First-principles data

wurtzite Al<sub>0.67</sub>Sc<sub>0.33</sub>N containing 8.33 at.% gallium relative to total cations, (0001) layer under equibiaxial strain of +1%, one Al<sub>28</sub>Sc<sub>16</sub>Ga<sub>4</sub>N<sub>48</sub> special quasi-random cell, domain-wall-free polarity inversion through the h-BN-like layered structure
functional: HSE06 on r2SCAN+rVV10 geometries
remark: not checked against measurements
ferroelectric switching energy barrier: 184.5 meV per formula unit